Simulation summary

SrCu<sub>2</sub>GeSi (I4mm); PET-OMat-S (machine-learned potential); single-crystal elastic constant C44 50.44 GPa; Voigt-Reuss-Hill Poisson ratio ν<sub>VRH</sub> 0.246; aggregate compressional wave velocity V<sub>P</sub> 4.878 km s⁻¹; transverse wave speed c<sub>T</sub> in a polycrystalline solid 2.831 km s⁻¹; Debye temperature Θ<sub>D</sub> from the average sound velocity 356.2 K